DFT results

tetragonal Pb$_{2}$FeTaO$_{6}$ (P4/mmm), +1.6% biaxial strain in the (001) plane / PET-OMat-S (machine-learned potential) (remark: not the ground state) / energy relative to the unstrained cell 6.501 meV/atom / mean in-plane stress, positive in tension 4.758 GPa
tetragonal AgNbO$_{3}$ (P4/mbm), +2% biaxial strain in the (001) plane / MACE-MPA-0 (machine-learned potential) / energy relative to the unstrained cell 9.003 meV/atom / mean in-plane stress, positive in tension 5.478 GPa
trigonal ZnS (P3m1), +0.8% uniaxial strain along [1-100] / Stillinger-Weber (force field) / energy relative to the unstrained cell 0.234 meV/atom / uniaxial stress, positive in tension 0.473 GPa
NiWO4 (P2/c), -2.4% uniaxial strain along [100] / CHGNet 0.3.0 (machine-learned potential) / energy relative to the unstrained cell 1.895 meV/atom / uniaxial stress, positive in tension -2.105 GPa
pyrochlore iridate Nd$_{2}$Ir$_{2}$O$_{7}$, +3% biaxial strain in the (001) plane / SevenNet-l3i5 (machine-learned potential) / energy relative to the unstrained cell 19.04 meV/atom / mean in-plane stress, positive in tension 7.745 GPa
orthorhombic Pb$_{11}$Bi (Pmm2), -1.6% uniaxial strain along [001] / DFT (PBEsol) (remark: doubtful: the k-mesh, or the interpolation on it, may be too coarse) / energy relative to the unstrained cell 1.578 meV/atom / uniaxial stress, positive in tension -1.125 GPa
cubic ordered Sn$_{0.125}$Si$_{0.875}$ (P$\bar{4}$3m), -0.5% biaxial strain in the (001) plane / MACE-MPA-0 (machine-learned potential) / energy relative to the unstrained cell 0.422 meV/atom / mean in-plane stress, positive in tension -0.607 GPa
ordered Mo$_{0.5}$W$_{0.5}$Te$_{2}$, isolated sheet, +0.75% biaxial strain in its plane / PET-MAD-S 1.6 (machine-learned potential) / energy relative to the unstrained cell 1.275 meV/atom / mean in-plane stress, positive in tension 0.734 N/m
CuPt-ordered InGaSb2 (R3m), -2% uniaxial strain along [11-20] / DFT (PBEsol) / energy relative to the unstrained cell 2.536 meV/atom / uniaxial stress, positive in tension -1.315 GPa
tetragonal Ba$_{3}$ZrTi$_{2}$O$_{9}$ (P4mm), +1.5% biaxial strain in the (001) plane / PET-OMAD-S (machine-learned potential) / energy relative to the unstrained cell 5.191 meV/atom / mean in-plane stress, positive in tension 4.282 GPa
monoclinic NaNiO$_{2}$ (P2$_{1}$/c), +3% biaxial strain in the (001) plane, other dimensions held / PET-OMat-S (machine-learned potential) / energy relative to the unstrained cell 12.89 meV/atom / mean in-plane stress, positive in tension 6.305 GPa
alpha-KHF2 (I4/mcm), +1.5% uniaxial strain along [100], other dimensions held / MACE-MPA-0 (machine-learned potential) / energy relative to the unstrained cell 0.525 meV/atom / uniaxial stress, positive in tension 0.768 GPa
orthorhombic NaFeF$_{3}$ (Cmcm), +1.5% biaxial strain in the (010) plane / MACE-MPA-0 (machine-learned potential) / energy relative to the unstrained cell 1.641 meV/atom / mean in-plane stress, positive in tension 1.354 GPa
Heusler LiNi$_{2}$Sn, +2% biaxial strain in the (110) plane, other dimensions held / PET-OMAD-S (machine-learned potential) / energy relative to the unstrained cell 8.331 meV/atom / mean in-plane stress, positive in tension 4.906 GPa
monoclinic ordered Cd$_{0.5}$Zn$_{0.5}$MoO$_{4}$ (P2), +0.8% biaxial strain in the (100) plane / DFT (PBEsol) / energy relative to the unstrained cell 0.557 meV/atom / mean in-plane stress, positive in tension 1.497 GPa
Sc$_{2}$Se$_{2}$Te, isolated sheet, +3.6% biaxial strain in its plane / MACE-MPA-0+D3(BJ) (machine-learned potential) / energy relative to the unstrained cell 19.96 meV/atom / mean in-plane stress, positive in tension 3.067 N/m
monoclinic ordered Ge$_{0.4}$Si$_{0.6}$ (C2/m), -2% biaxial strain in the (001) plane / Tersoff (force field) / energy relative to the unstrained cell 9.148 meV/atom / mean in-plane stress, positive in tension -3.561 GPa
InP, +0.5% biaxial strain in the (001) plane / Vashishta (force field) / energy relative to the unstrained cell 0.372 meV/atom / mean in-plane stress, positive in tension 0.469 GPa
rhombohedral ordered CoGe$_{0.25}$Si$_{0.75}$ (R3), -1% biaxial strain in the (0001) plane / MACE-MPA-0 (machine-learned potential) / energy relative to the unstrained cell 3.109 meV/atom / mean in-plane stress, positive in tension -4.544 GPa
NiSi2 (Fm-3m), -2.4% uniaxial strain along [001] / MACE-MPA-0 (machine-learned potential) / energy relative to the unstrained cell 2.841 meV/atom / uniaxial stress, positive in tension -2.774 GPa
rhombohedral Cs$_{2}$O (R$\bar{3}$m), -3% biaxial strain in the (0001) plane / DFT-LDA / energy relative to the unstrained cell 6.949 meV/atom / mean in-plane stress, positive in tension -1.335 GPa
trigonal MnFe$_{2}$Ni$_{9}$ (P$\bar{3}$m1), -1.5% biaxial strain in the (0001) plane / MEAM (force field) / energy relative to the unstrained cell 5.926 meV/atom / mean in-plane stress, positive in tension -5.835 GPa
orthorhombic CsCdI$_{2}$Br (Pmmm), +2.4% uniaxial strain along [010] / PBEsol+D3 / energy relative to the unstrained cell 2.773 meV/atom / uniaxial stress, positive in tension 0.983 GPa
orthorhombic LaLuAl$_{2}$O$_{6}$ (Pmma), -2.4% biaxial strain in the (010) plane / SevenNet-0 (machine-learned potential) / energy relative to the unstrained cell 15.72 meV/atom / mean in-plane stress, positive in tension -10.18 GPa
monoclinic InCu$_{7}$O$_{4}$ (C2/m), +2.25% biaxial strain in the (001) plane, other dimensions held / r2SCAN meta-GGA (remark: doubtful) / energy relative to the unstrained cell 7.556 meV/atom
TaW3GeSi7 (Cm), +4.5% uniaxial strain along [010], other dimensions held / r2SCAN meta-GGA / energy relative to the unstrained cell 29.03 meV/atom / uniaxial stress, positive in tension 14.63 GPa
Nb3N5 (Cmcm), +1.2% uniaxial strain along [100] / CHGNet 0.3.0 (machine-learned potential) / energy relative to the unstrained cell 0.958 meV/atom / uniaxial stress, positive in tension 1.875 GPa
hexagonal MgCo$_{6}$Ge$_{6}$ (P6/mmm), -0.5% biaxial strain in the (10-10) plane / SevenNet-l3i5 (machine-learned potential) / energy relative to the unstrained cell 0.647 meV/atom / mean in-plane stress, positive in tension -1.575 GPa
WO3 (P4/nmm), +3% uniaxial strain along [110] / DFT (PBE) / energy relative to the unstrained cell 18.37 meV/atom / uniaxial stress, positive in tension 13.68 GPa
W4Mo3 (Fmm2), -1.5% biaxial strain in the (001) plane / PET-OMAD-S (machine-learned potential) / energy relative to the unstrained cell 9.741 meV/atom / mean in-plane stress, positive in tension -6.875 GPa
triclinic Na$_{4}$SnO$_{4}$ (P$\bar{1}$), +2% uniaxial strain along [001] / DFT (PBE) / energy relative to the unstrained cell 1.000 meV/atom / uniaxial stress, positive in tension 1.069 GPa
hexagonal Mg2Ni (P6222), +2.4% biaxial strain in the (10-10) plane / EAM (force field) / energy relative to the unstrained cell 4.933 meV/atom / mean in-plane stress, positive in tension 1.662 GPa